r2SCAN gives zinc interstitial in amorphous Ta₅₀N₃₂O₁₈ (inserted into the largest voids, then relaxed, average over sites) (remark: a learned potential made the glass) a Bader partial charge of zinc at the transition state of the lowest-activation-energy hop of 0.65 e, a volume of the Bader basin of Zn at the easiest hop's saddle of 13.1 Å3, an atomic magnetic moment of Zn at the saddle of the minimum-barrier hop of 0 Bohr magnetons and a Zn nearest-neighbor distance in the transition state of the easiest hop of 2.00 Å.

r2SCAN gives vacancy-mediated zinc diffusion in RuSi (ruthenium monosilicide) in Pm3̄m (on the Ru sublattice, in a pair with one Ru vacancy) a zinc Bader net charge in the minimum-energy state of 0.34 e, a magnetic moment of Zn in the lowest-energy state of 0 Bohr magnetons, a defect relaxation volume in the ground state of -3.0 Å3, a closest Zn-Si contact in the lowest-energy structure of 2.56 Å and a closest Zn-Ru contact in the lowest-energy structure of 2.86 Å.

r2SCAN on r2SCAN+rVV10 geometries predicts that a Zn atom (bonded to 3 Rh of the surface) of the adsorbed product of the step ZnEt* → Zn* + Et* (earlier: ZnEt2 dissociates at its bond to Et) on bare (111)-oriented rhodium surface (surface coverage 1.01 nm⁻²) (remark: the product may have lower forms) has a ground-state Bader charge of Zn of 0.29 e, a final-state Bader charge of Zn, including the core-hole charge of 0.47 e and an adsorbate Bader electron gain in the core-hole state (overstates charge transfer) of 0.81.

r2SCAN on r2SCAN+rVV10 geometries predicts that a surface Zn atom (bonded to 4 O; 1.3 Å below the adsorbate-free surface's top heavy atom; one of 3 alike) beside reacted AlEt3 (split into C4H10Al (on O) and C2H5 (on Zn)) on hydroxylated (0001) slab of wurtzite ZnO (bridging OH: 5.6 nm⁻²) (surface coverage 0.92 nm⁻²) (remark: the slab has an unscreened polarization field; other products may be lower) has a ground-state Bader charge of Zn of 1.29 e, a final-state Bader charge of Zn, including the core-hole charge of 1.88 e and a range of initial-state Zn 2p3/2 core-level shifts among like atoms (max − min) of 0.40 eV.